crystal  space group  theory  average volume per atom [Å^3/atom]
trigonal MgCd5S3Se3  P3m1, No. 156  SevenNet-l3i5 (machine-learned potential)  27.5